Relaxed structures from a DFT study of O3 adsorbed on Rh(211) precovered with 1.7 hfac per nm²

They can include metastable forms and reference structures, such as a clean host or a free molecule. Learned potentials proposed many of the starting structures, and made any amorphous part.

A slab (C15F18H3O9Rh120), relaxed in rev-vdW-DF2 with the first 60 atoms held:
165
Lattice="13.4753 0 0 -2.6951 13.2031 0 0 0 27.5" pbc="T T F"
Rh 6.738 0 6
Rh -0.27 1.32 6
Rh 6.199 2.641 6
Rh -0.808 3.961 6
Rh 5.66 5.281 6
Rh -1.347 6.601 6
Rh 5.121 7.922 6
Rh -1.887 9.242 6
Rh 4.582 10.562 6
Rh -2.426 11.883 6
Rh 2.156 0.44 6.778
Rh 8.624 1.76 6.778
Rh 1.617 3.081 6.778
Rh 8.085 4.401 6.778
Rh 1.078 5.721 6.778
Rh 7.546 7.042 6.778
Rh 0.539 8.362 6.778
Rh 7.007 9.682 6.778
Rh 0 11.002 6.778
Rh 6.468 12.323 6.778
Rh 11.05 0.88 7.556
Rh 4.043 2.2 7.556
Rh 10.511 3.521 7.556
Rh 3.504 4.841 7.556
Rh 9.972 6.161 7.556
Rh 2.965 7.482 7.556
Rh 9.433 8.802 7.556
Rh 2.426 10.122 7.556
Rh 8.894 11.443 7.556
Rh 1.887 12.763 7.556
Rh 0 0 8.334
Rh 6.468 1.32 8.334
Rh -0.539 2.641 8.334
Rh 5.929 3.961 8.334
Rh -1.078 5.281 8.334
Rh 5.39 6.601 8.334
Rh -1.617 7.922 8.334
Rh 4.851 9.242 8.334
Rh -2.156 10.562 8.334
Rh 4.312 11.883 8.334
Rh 8.894 0.44 9.112
Rh 1.887 1.76 9.112
Rh 8.355 3.081 9.112
Rh 1.347 4.401 9.112
Rh 7.816 5.721 9.112
Rh 0.808 7.042 9.112
Rh 7.277 8.362 9.112
Rh 0.27 9.682 9.112
Rh 6.738 11.002 9.112
Rh -0.269 12.323 9.112
Rh 4.312 0.88 9.89
Rh 10.78 2.2 9.89
Rh 3.773 3.521 9.89
Rh 10.241 4.841 9.89
Rh 3.234 6.161 9.89
Rh 9.702 7.482 9.89
Rh 2.695 8.802 9.89
Rh 9.163 10.122 9.89
Rh 2.156 11.443 9.89
Rh 8.624 12.763 9.89
Rh 12.109 6.597 10.647
Rh 5.096 7.916 10.646
Rh 4.564 10.563 10.645
Rh 6.718 0.001 10.654
Rh 13.182 1.318 10.655
Rh 6.173 2.636 10.662
Rh 12.644 3.955 10.656
Rh 5.642 5.273 10.652
Rh 11.571 9.238 10.653
Rh 11.022 11.876 10.655
Rh 2.128 0.437 11.404
Rh 8.603 1.758 11.404
Rh 1.592 3.081 11.426
Rh 8.07 4.392 11.395
Rh 1.053 5.71 11.42
Rh 7.521 7.037 11.399
Rh 0.526 8.354 11.387
Rh 6.983 9.679 11.404
Rh -0.023 11.001 11.396
Rh 6.454 12.322 11.392
Rh 11.046 0.877 12.204
Rh 10.517 3.526 12.236
Rh 3.501 4.828 12.194
Rh 9.976 6.164 12.182
Rh 2.972 7.486 12.219
Rh 9.437 8.803 12.207
Rh 2.433 10.125 12.177
Rh 8.889 11.431 12.238
Rh 1.891 12.768 12.216
Rh 4.049 2.187 12.252
Rh 6.483 1.327 13.033
Rh -0.539 2.64 13.014
Rh 5.942 3.957 13.025
Rh -1.079 5.291 13.006
Rh 5.401 6.603 13.014
Rh -1.6 7.92 13.01
Rh 4.848 9.252 13.003
Rh -2.143 10.555 13.026
Rh 4.329 11.894 13.007
Rh 10.76 13.193 13.016
Rh 8.876 0.437 13.694
Rh 1.856 1.721 13.689
Rh 8.374 3.089 13.705
Rh 7.782 5.708 13.68
Rh 0.826 7.068 13.691
Rh 7.235 8.366 13.686
Rh 0.24 9.669 13.679
Rh 6.729 11.01 13.694
Rh -0.314 12.319 13.691
Rh 1.32 4.411 13.757
Rh 3.25 6.164 14.441
Rh 4.268 0.849 14.477
Rh 10.757 2.215 14.488
Rh 3.71 3.503 14.516
Rh 10.197 4.861 14.481
Rh 9.646 7.46 14.458
Rh 2.66 8.816 14.467
Rh 9.141 10.103 14.46
Rh 2.119 11.416 14.458
Rh 8.605 12.733 14.49
O 0.818 4.27 15.809
O 10.627 5.561 16.316
C 10.424 6.874 16.338
O 3.168 9.497 16.283
C 2.954 10.806 16.312
O 10.91 2.033 16.404
C 3.908 4.52 16.431
O 3.549 5.791 16.377
F 5.321 11.095 16.443
O 8.587 12.91 16.412
O 4.092 0.486 16.546
C 2.959 3.406 16.529
F -0.683 7.124 16.499
C 9.04 7.356 16.513
O 8.913 9.78 16.505
C 1.567 11.277 16.509
C 1.533 3.646 16.618
F 6.21 5.138 16.567
F 4.106 12.904 16.626
F 11.613 8.957 16.651
H 8.36 6.539 16.783
H 0.902 10.453 16.799
C 11.621 7.633 16.936
C 4.147 11.58 16.9
F 5.726 3.047 17
C 8.594 8.654 16.96
C 1.168 12.558 17.037
O 10.875 0.838 17.12
H 3.319 2.547 17.105
C 5.276 4.317 17.105
F 0.546 1.714 17.537
F 6.327 8.25 17.487
C 0.773 3.026 17.817
F -0.979 12.155 17.945
F -0.397 3.63 18.025
C 7.496 8.652 18.052
F 4.146 11.444 18.248
F 11.601 7.511 18.285
C 0.278 12.523 18.301
F 5.188 4.614 18.422
F 7.321 9.864 18.584
F 2.918 0.517 18.9
F 1.508 3.094 18.947
F 7.798 7.781 19.041
F 0.739 11.618 19.189

A slab (C15F18H3O9Rh120), relaxed in rev-vdW-DF2 with the first 60 atoms held:
165
Lattice="13.4753 0 0 -2.6951 13.2031 0 0 0 27.5" pbc="T T F"
Rh 6.738 0 6
Rh -0.27 1.32 6
Rh 6.199 2.641 6
Rh -0.808 3.961 6
Rh 5.66 5.281 6
Rh -1.347 6.601 6
Rh 5.121 7.922 6
Rh -1.887 9.242 6
Rh 4.582 10.562 6
Rh -2.426 11.883 6
Rh 2.156 0.44 6.778
Rh 8.624 1.76 6.778
Rh 1.617 3.081 6.778
Rh 8.085 4.401 6.778
Rh 1.078 5.721 6.778
Rh 7.546 7.042 6.778
Rh 0.539 8.362 6.778
Rh 7.007 9.682 6.778
Rh 0 11.002 6.778
Rh 6.468 12.323 6.778
Rh 11.05 0.88 7.556
Rh 4.043 2.2 7.556
Rh 10.511 3.521 7.556
Rh 3.504 4.841 7.556
Rh 9.972 6.161 7.556
Rh 2.965 7.482 7.556
Rh 9.433 8.802 7.556
Rh 2.426 10.122 7.556
Rh 8.894 11.443 7.556
Rh 1.887 12.763 7.556
Rh 0 0 8.334
Rh 6.468 1.32 8.334
Rh -0.539 2.641 8.334
Rh 5.929 3.961 8.334
Rh -1.078 5.281 8.334
Rh 5.39 6.601 8.334
Rh -1.617 7.922 8.334
Rh 4.851 9.242 8.334
Rh -2.156 10.562 8.334
Rh 4.312 11.883 8.334
Rh 8.894 0.44 9.112
Rh 1.887 1.76 9.112
Rh 8.355 3.081 9.112
Rh 1.347 4.401 9.112
Rh 7.816 5.721 9.112
Rh 0.808 7.042 9.112
Rh 7.277 8.362 9.112
Rh 0.27 9.682 9.112
Rh 6.738 11.002 9.112
Rh -0.269 12.323 9.112
Rh 4.312 0.88 9.89
Rh 10.78 2.2 9.89
Rh 3.773 3.521 9.89
Rh 10.241 4.841 9.89
Rh 3.234 6.161 9.89
Rh 9.702 7.482 9.89
Rh 2.695 8.802 9.89
Rh 9.163 10.122 9.89
Rh 2.156 11.443 9.89
Rh 8.624 12.763 9.89
Rh 12.109 6.597 10.647
Rh 5.096 7.916 10.646
Rh 4.564 10.563 10.644
Rh 6.718 0.001 10.654
Rh 13.182 1.318 10.655
Rh 6.172 2.636 10.662
Rh 12.644 3.956 10.655
Rh 5.642 5.273 10.652
Rh 11.571 9.238 10.653
Rh 11.022 11.876 10.655
Rh 2.128 0.437 11.404
Rh 8.603 1.758 11.404
Rh 1.592 3.081 11.426
Rh 8.07 4.392 11.395
Rh 1.053 5.71 11.421
Rh 7.521 7.037 11.399
Rh 0.526 8.354 11.387
Rh 6.983 9.679 11.403
Rh -0.023 11.001 11.396
Rh 6.454 12.322 11.392
Rh 11.046 0.878 12.204
Rh 10.517 3.527 12.235
Rh 3.501 4.828 12.194
Rh 9.976 6.164 12.182
Rh 2.972 7.486 12.219
Rh 9.437 8.803 12.207
Rh 2.433 10.125 12.177
Rh 8.889 11.431 12.239
Rh 1.891 12.768 12.216
Rh 4.049 2.187 12.252
Rh 6.483 1.327 13.033
Rh -0.538 2.64 13.014
Rh 5.942 3.957 13.025
Rh -1.079 5.291 13.005
Rh 5.401 6.603 13.014
Rh -1.6 7.92 13.009
Rh 4.848 9.252 13.003
Rh -2.143 10.555 13.026
Rh 4.329 11.894 13.007
Rh 10.758 13.193 13.017
Rh 8.875 0.436 13.694
Rh 1.856 1.721 13.689
Rh 8.375 3.089 13.705
Rh 7.782 5.708 13.68
Rh 0.827 7.068 13.691
Rh 7.235 8.366 13.686
Rh 0.24 9.669 13.679
Rh 6.728 11.009 13.694
Rh -0.315 12.319 13.69
Rh 1.32 4.411 13.757
Rh 3.25 6.164 14.441
Rh 4.269 0.849 14.478
Rh 10.755 2.215 14.486
Rh 3.71 3.504 14.516
Rh 10.197 4.861 14.481
Rh 9.646 7.46 14.458
Rh 2.66 8.816 14.467
Rh 9.141 10.103 14.46
Rh 2.118 11.416 14.457
Rh 8.605 12.733 14.491
O 0.818 4.271 15.809
O 10.626 5.561 16.316
C 10.423 6.874 16.338
O 3.173 9.5 16.28
C 2.956 10.808 16.31
O 10.929 2.03 16.402
C 3.909 4.52 16.431
O 3.551 5.791 16.377
F 5.322 11.102 16.442
O 8.558 12.9 16.412
O 4.088 0.483 16.546
C 2.959 3.407 16.529
F -0.684 7.123 16.5
C 9.038 7.356 16.512
O 8.912 9.78 16.504
C 1.567 11.273 16.509
C 1.534 3.649 16.62
F 6.212 5.136 16.567
F 4.104 12.908 16.625
F 11.612 8.957 16.65
H 8.358 6.539 16.782
H 0.906 10.447 16.799
C 11.62 7.633 16.936
C 4.146 11.584 16.899
F 5.726 3.045 17
C 8.592 8.653 16.959
C 1.159 12.553 17.032
O 10.863 0.839 17.117
H 3.318 2.548 17.105
C 5.277 4.316 17.105
F 0.538 1.728 17.549
F 6.322 8.253 17.478
C 0.775 3.037 17.824
F -1.008 12.169 17.896
F -0.39 3.651 18.035
C 7.49 8.652 18.047
F 4.146 11.449 18.247
F 11.599 7.513 18.286
C 0.247 12.515 18.279
F 5.189 4.612 18.422
F 7.316 9.863 18.58
F 2.893 0.504 18.891
F 1.516 3.105 18.95
F 7.787 7.778 19.035
F 0.678 11.595 19.166

A slab (C15F18H3O9Rh120), relaxed in rev-vdW-DF2 with the first 60 atoms held:
165
Lattice="13.4753 0 0 -2.6951 13.2031 0 0 0 27.5" pbc="T T F"
Rh 6.738 0 6
Rh -0.27 1.32 6
Rh 6.199 2.641 6
Rh -0.808 3.961 6
Rh 5.66 5.281 6
Rh -1.347 6.601 6
Rh 5.121 7.922 6
Rh -1.887 9.242 6
Rh 4.582 10.562 6
Rh -2.426 11.883 6
Rh 2.156 0.44 6.778
Rh 8.624 1.76 6.778
Rh 1.617 3.081 6.778
Rh 8.085 4.401 6.778
Rh 1.078 5.721 6.778
Rh 7.546 7.042 6.778
Rh 0.539 8.362 6.778
Rh 7.007 9.682 6.778
Rh 0 11.002 6.778
Rh 6.468 12.323 6.778
Rh 11.05 0.88 7.556
Rh 4.043 2.2 7.556
Rh 10.511 3.521 7.556
Rh 3.504 4.841 7.556
Rh 9.972 6.161 7.556
Rh 2.965 7.482 7.556
Rh 9.433 8.802 7.556
Rh 2.426 10.122 7.556
Rh 8.894 11.443 7.556
Rh 1.887 12.763 7.556
Rh 0 0 8.334
Rh 6.468 1.32 8.334
Rh -0.539 2.641 8.334
Rh 5.929 3.961 8.334
Rh -1.078 5.281 8.334
Rh 5.39 6.601 8.334
Rh -1.617 7.922 8.334
Rh 4.851 9.242 8.334
Rh -2.156 10.562 8.334
Rh 4.312 11.883 8.334
Rh 8.894 0.44 9.112
Rh 1.887 1.76 9.112
Rh 8.355 3.081 9.112
Rh 1.347 4.401 9.112
Rh 7.816 5.721 9.112
Rh 0.808 7.042 9.112
Rh 7.277 8.362 9.112
Rh 0.27 9.682 9.112
Rh 6.738 11.002 9.112
Rh -0.269 12.323 9.112
Rh 4.312 0.88 9.89
Rh 10.78 2.2 9.89
Rh 3.773 3.521 9.89
Rh 10.241 4.841 9.89
Rh 3.234 6.161 9.89
Rh 9.702 7.482 9.89
Rh 2.695 8.802 9.89
Rh 9.163 10.122 9.89
Rh 2.156 11.443 9.89
Rh 8.624 12.763 9.89
Rh 12.652 3.961 10.65
Rh 12.102 6.599 10.65
Rh 5.105 7.916 10.649
Rh 4.564 10.556 10.646
Rh 11.03 11.879 10.645
Rh 4.016 13.197 10.65
Rh 13.18 1.321 10.656
Rh 6.178 2.635 10.651
Rh 5.634 5.273 10.654
Rh 11.568 9.237 10.65
Rh 2.129 0.432 11.403
Rh 8.603 1.762 11.424
Rh 1.604 3.081 11.402
Rh 8.065 4.384 11.428
Rh 1.057 5.72 11.403
Rh 7.522 7.025 11.409
Rh 0.515 8.359 11.398
Rh 6.997 9.671 11.393
Rh -0.017 11 11.391
Rh 6.443 12.323 11.401
Rh 11.059 0.877 12.232
Rh 4.04 2.2 12.188
Rh 10.521 3.526 12.195
Rh 3.503 4.853 12.245
Rh 9.966 6.166 12.239
Rh 2.966 7.486 12.185
Rh 9.441 8.795 12.208
Rh 2.42 10.118 12.199
Rh 8.903 11.439 12.183
Rh 1.889 12.755 12.239
Rh 0.009 0.009 13.019
Rh 6.465 1.302 12.994
Rh -0.522 2.65 13.005
Rh 5.916 3.964 13.001
Rh -1.071 5.282 13.008
Rh 5.378 6.6 13.026
Rh -1.603 7.933 13.025
Rh 4.877 9.245 13.007
Rh -2.149 10.569 13.002
Rh 4.314 11.869 13.002
Rh 8.909 0.408 13.692
Rh 1.888 1.764 13.694
Rh 8.308 3.062 13.719
Rh 1.347 4.412 13.706
Rh 7.794 5.719 13.701
Rh 0.779 7.036 13.685
Rh 7.25 8.337 13.692
Rh 0.243 9.689 13.685
Rh 6.707 10.995 13.681
Rh -0.28 12.325 13.699
Rh 4.285 0.854 14.481
Rh 3.741 3.532 14.485
Rh 10.258 4.851 14.486
Rh 3.197 6.19 14.487
Rh 9.688 7.467 14.461
Rh 2.703 8.827 14.473
Rh 9.11 10.107 14.464
Rh 2.129 11.423 14.453
Rh 8.602 12.718 14.48
Rh 10.687 2.137 14.56
O 8.062 2.762 15.691
O 12.04 2.951 15.945
C 9.31 2.68 16.163
O 4.844 1.158 16.301
O 4.336 3.453 16.317
C 9.615 10.959 16.335
O 9.268 12.238 16.316
O 2.958 6.76 16.405
C 3.587 9.095 16.368
O 2.725 11.357 16.434
C 11.405 3.943 16.477
C 9.983 4.003 16.453
F 0.218 7.699 16.507
O 9.4 7.671 16.513
C 2.579 8.029 16.457
H 4.607 8.702 16.458
C 8.554 9.946 16.524
F -1.584 11.668 16.474
F 11.519 9.517 16.618
H 7.609 10.415 16.819
F 8.876 0.431 16.875
O 5.081 2.409 16.866
F 0.02 5.005 16.868
C 3.43 10.444 16.904
C 11.019 10.737 16.916
C 8.708 8.593 17.008
H 9.441 4.738 17.061
C 1.255 8.217 17.21
C 9.353 1.63 17.299
C 12.249 4.864 17.357
F 11.684 6.082 17.489
F 0.966 9.518 17.452
F 6.559 7.931 17.747
F 10.585 1.435 17.803
F 5.587 10.894 17.766
C 4.277 10.81 18.143
C 7.825 8.173 18.205
F 8.555 2.041 18.317
F 10.967 10.834 18.267
F 1.301 7.582 18.397
F 12.348 4.316 18.592
F 3.917 11.974 18.677
F 8.275 7.054 18.783
F 7.748 9.144 19.134
F 4.182 9.843 19.079

A slab (C15F18H3O9Rh120), relaxed in rev-vdW-DF2 with the first 60 atoms held:
165
Lattice="13.4753 0 0 -2.6951 13.2031 0 0 0 27.5" pbc="T T F"
Rh 6.738 0 6
Rh -0.27 1.32 6
Rh 6.199 2.641 6
Rh -0.808 3.961 6
Rh 5.66 5.281 6
Rh -1.347 6.601 6
Rh 5.121 7.922 6
Rh -1.887 9.242 6
Rh 4.582 10.562 6
Rh -2.426 11.883 6
Rh 2.156 0.44 6.778
Rh 8.624 1.76 6.778
Rh 1.617 3.081 6.778
Rh 8.085 4.401 6.778
Rh 1.078 5.721 6.778
Rh 7.546 7.042 6.778
Rh 0.539 8.362 6.778
Rh 7.007 9.682 6.778
Rh 0 11.002 6.778
Rh 6.468 12.323 6.778
Rh 11.05 0.88 7.556
Rh 4.043 2.2 7.556
Rh 10.511 3.521 7.556
Rh 3.504 4.841 7.556
Rh 9.972 6.161 7.556
Rh 2.965 7.482 7.556
Rh 9.433 8.802 7.556
Rh 2.426 10.122 7.556
Rh 8.894 11.443 7.556
Rh 1.887 12.763 7.556
Rh 0 0 8.334
Rh 6.468 1.32 8.334
Rh -0.539 2.641 8.334
Rh 5.929 3.961 8.334
Rh -1.078 5.281 8.334
Rh 5.39 6.601 8.334
Rh -1.617 7.922 8.334
Rh 4.851 9.242 8.334
Rh -2.156 10.562 8.334
Rh 4.312 11.883 8.334
Rh 8.894 0.44 9.112
Rh 1.887 1.76 9.112
Rh 8.355 3.081 9.112
Rh 1.347 4.401 9.112
Rh 7.816 5.721 9.112
Rh 0.808 7.042 9.112
Rh 7.277 8.362 9.112
Rh 0.27 9.682 9.112
Rh 6.738 11.002 9.112
Rh -0.269 12.323 9.112
Rh 4.312 0.88 9.89
Rh 10.78 2.2 9.89
Rh 3.773 3.521 9.89
Rh 10.241 4.841 9.89
Rh 3.234 6.161 9.89
Rh 9.702 7.482 9.89
Rh 2.695 8.802 9.89
Rh 9.163 10.122 9.89
Rh 2.156 11.443 9.89
Rh 8.624 12.763 9.89
Rh 12.648 3.958 10.646
Rh 11.032 11.883 10.646
Rh 13.186 1.316 10.653
Rh 6.172 2.637 10.655
Rh 5.632 5.279 10.656
Rh 12.109 6.599 10.652
Rh 5.101 7.927 10.653
Rh 11.563 9.236 10.651
Rh 4.565 10.562 10.66
Rh 4.015 13.195 10.66
Rh 2.141 0.435 11.395
Rh 8.596 1.75 11.396
Rh 1.594 3.076 11.403
Rh 8.058 4.4 11.397
Rh 1.066 5.715 11.391
Rh 7.518 7.044 11.406
Rh 0.518 8.358 11.393
Rh 6.989 9.692 11.416
Rh -0.026 10.997 11.403
Rh 6.447 12.315 11.421
Rh 11.057 0.891 12.225
Rh 4.039 2.196 12.204
Rh 10.515 3.52 12.181
Rh 3.507 4.842 12.232
Rh 9.974 6.161 12.203
Rh 2.97 7.485 12.185
Rh 9.432 8.79 12.23
Rh 2.434 10.121 12.215
Rh 8.891 11.451 12.194
Rh 1.888 12.747 12.247
Rh 0.021 0.005 13.016
Rh 6.454 1.32 13.021
Rh -0.528 2.643 13.018
Rh 5.932 3.969 13.022
Rh -1.068 5.276 13.007
Rh 5.38 6.614 13.02
Rh -1.606 7.918 13.027
Rh 4.862 9.251 13.02
Rh 11.311 10.566 13.005
Rh 4.327 11.887 13.023
Rh 8.883 0.485 13.688
Rh 1.867 1.753 13.694
Rh 8.313 3.074 13.679
Rh 1.36 4.399 13.696
Rh 7.771 5.732 13.687
Rh 0.77 7.024 13.671
Rh 7.275 8.364 13.695
Rh 0.226 9.681 13.681
Rh -0.283 12.327 13.693
Rh 6.731 11.017 13.775
Rh 4.288 0.849 14.49
Rh 10.734 2.232 14.471
Rh 3.748 3.533 14.483
Rh 10.181 4.821 14.458
Rh 3.165 6.172 14.471
Rh 9.689 7.466 14.457
Rh 2.623 8.769 14.488
Rh 9.16 10.121 14.456
Rh 2.106 11.411 14.471
Rh 8.643 12.784 14.488
O 6.27 11.224 15.852
O 11.132 2.913 16.329
C 10.94 4.229 16.343
O 4.229 1.016 16.411
O 3.96 3.355 16.398
O 3.325 6.744 16.378
C 3.182 8.062 16.439
O 9.209 10.566 16.397
F -1.863 11.888 16.439
C 9.221 11.887 16.43
F -0.166 4.463 16.509
C 9.559 4.722 16.511
O 9.455 7.148 16.502
C 1.829 8.642 16.456
O 1.751 11.065 16.5
C 6.688 12.242 16.468
H 1.062 7.874 16.628
F 5.529 8.473 16.558
C 8.04 12.722 16.568
F 12.142 6.305 16.655
F 4.394 12.881 16.744
F 13.321 0.598 16.844
H 8.871 3.91 16.775
C 12.141 4.981 16.942
C 9.116 6.024 16.948
C 1.457 9.95 16.977
C 10.528 12.463 17.009
H 10.871 0.477 17.076
O 3.906 2.175 17.123
C 4.356 8.709 17.184
F 8.594 1.143 17.342
F 4.202 10.042 17.325
C 5.616 13.02 17.279
F 6.849 5.578 17.446
F -0.662 9.383 17.865
C 7.998 6.029 18.019
C 0.524 9.949 18.212
F 12.116 4.863 18.292
F 10.586 12.208 18.337
F 4.442 8.178 18.426
F 7.781 7.251 18.508
F 5.587 12.546 18.545
F 0.296 11.178 18.673
F 8.303 5.196 19.04
F 1.066 9.201 19.2

A slab (C15F18H3O9Rh120), relaxed in rev-vdW-DF2 with the first 60 atoms held:
165
Lattice="13.4753 0 0 -2.6951 13.2031 0 0 0 30" pbc="T T F"
Rh 6.738 0 6
Rh -0.27 1.32 6
Rh 6.199 2.641 6
Rh -0.808 3.961 6
Rh 5.66 5.281 6
Rh -1.347 6.601 6
Rh 5.121 7.922 6
Rh -1.887 9.242 6
Rh 4.582 10.562 6
Rh -2.426 11.883 6
Rh 2.156 0.44 6.778
Rh 8.624 1.76 6.778
Rh 1.617 3.081 6.778
Rh 8.085 4.401 6.778
Rh 1.078 5.721 6.778
Rh 7.546 7.042 6.778
Rh 0.539 8.362 6.778
Rh 7.007 9.682 6.778
Rh 0 11.002 6.778
Rh 6.468 12.323 6.778
Rh 11.05 0.88 7.556
Rh 4.043 2.2 7.556
Rh 10.511 3.521 7.556
Rh 3.504 4.841 7.556
Rh 9.972 6.161 7.556
Rh 2.965 7.482 7.556
Rh 9.433 8.802 7.556
Rh 2.426 10.122 7.556
Rh 8.894 11.443 7.556
Rh 1.887 12.763 7.556
Rh 0 0 8.334
Rh 6.468 1.32 8.334
Rh -0.539 2.641 8.334
Rh 5.929 3.961 8.334
Rh -1.078 5.281 8.334
Rh 5.39 6.601 8.334
Rh -1.617 7.922 8.334
Rh 4.851 9.242 8.334
Rh -2.156 10.562 8.334
Rh 4.312 11.883 8.334
Rh 8.894 0.44 9.112
Rh 1.887 1.76 9.112
Rh 8.355 3.081 9.112
Rh 1.347 4.401 9.112
Rh 7.816 5.721 9.112
Rh 0.808 7.042 9.112
Rh 7.277 8.362 9.112
Rh 0.27 9.682 9.112
Rh 6.738 11.002 9.112
Rh -0.269 12.323 9.112
Rh 4.312 0.88 9.89
Rh 10.78 2.2 9.89
Rh 3.773 3.521 9.89
Rh 10.241 4.841 9.89
Rh 3.234 6.161 9.89
Rh 9.702 7.482 9.89
Rh 2.695 8.802 9.89
Rh 9.163 10.122 9.89
Rh 2.156 11.443 9.89
Rh 8.624 12.763 9.89
Rh 6.18 2.64 10.649
Rh 5.104 7.919 10.646
Rh 11.562 9.235 10.646
Rh 11.029 11.882 10.645
Rh 13.185 1.321 10.654
Rh 12.638 3.956 10.664
Rh 5.641 5.274 10.654
Rh 12.108 6.593 10.653
Rh 4.564 10.561 10.652
Rh 4.017 13.2 10.652
Rh 2.138 0.434 11.387
Rh 8.597 1.757 11.401
Rh 1.59 3.082 11.398
Rh 8.062 4.402 11.426
Rh 1.053 5.717 11.392
Rh 7.52 7.033 11.415
Rh 0.511 8.356 11.401
Rh 6.994 9.676 11.387
Rh -0.03 10.993 11.4
Rh 6.444 12.322 11.395
Rh 11.053 0.884 12.218
Rh 4.043 2.2 12.184
Rh 3.504 4.867 12.212
Rh 9.97 6.145 12.198
Rh 2.966 7.49 12.179
Rh 9.439 8.804 12.22
Rh 2.431 10.116 12.205
Rh 8.897 11.444 12.178
Rh 1.889 12.731 12.214
Rh 10.514 3.506 12.254
Rh 0.015 0.012 13.006
Rh 6.452 1.314 13.023
Rh -0.527 2.646 13.034
Rh 5.929 3.962 13.023
Rh -1.07 5.275 13.033
Rh 5.386 6.611 13.005
Rh -1.606 7.921 13.015
Rh 4.868 9.242 13.01
Rh 11.314 10.57 13.005
Rh 4.322 11.874 13.028
Rh 8.847 0.434 13.69
Rh 1.876 1.76 13.688
Rh 8.321 3.041 13.688
Rh 1.359 4.411 13.703
Rh 7.791 5.737 13.745
Rh 0.779 7.023 13.684
Rh 7.291 8.39 13.69
Rh 0.23 9.692 13.689
Rh 6.707 10.991 13.679
Rh -0.284 12.328 13.691
Rh 4.254 0.887 14.419
Rh 3.734 3.489 14.422
Rh 9.713 7.482 14.445
Rh 10.73 2.166 14.481
Rh 10.176 4.821 14.524
Rh 3.203 6.159 14.489
Rh 2.641 8.776 14.457
Rh 9.128 10.135 14.465
Rh 2.129 11.446 14.465
Rh 8.589 12.736 14.461
O 7.279 5.588 15.798
O 3.613 6.88 16.32
C 3.412 8.193 16.337
O 9.637 10.805 16.283
C 9.431 12.115 16.314
O 9.926 7.11 16.39
F -1.676 12.404 16.414
C 7.97 4.851 16.538
C 10.316 5.851 16.457
F 5.78 8.436 16.504
C 2.027 8.674 16.515
O 1.907 11.1 16.509
C 8.05 12.6 16.508
F -0.196 1.007 16.635
O 10.57 1.807 16.556
C 9.406 4.713 16.557
F -0.861 6.501 16.553
F 4.606 10.275 16.632
H 1.348 7.856 16.783
H 7.376 11.784 16.801
C 4.609 8.954 16.932
C 1.572 9.97 16.949
C 10.63 12.882 16.894
C 10.377 0.68 17.065
F 7.307 2.651 17.106
H 9.786 3.855 17.119
F 12.156 4.422 17.068
C 11.692 5.69 17.132
F -0.712 9.567 17.405
C 7.161 3.948 17.504
F 5.856 4.244 17.477
C 0.44 9.964 18.006
F 8.361 0.125 18.172
F 10.652 12.731 18.239
F 4.584 8.848 18.283
C 9.601 0.632 18.402
F 11.611 6.038 18.433
F 0.25 11.175 18.537
F 7.608 4.053 18.767
F 9.479 1.842 18.955
F 0.711 9.09 19.001
F 7.529 13.017 19.276
O 10 4.408 20.767
O 12.059 4.455 21.525
O 10.819 4.71 21.709
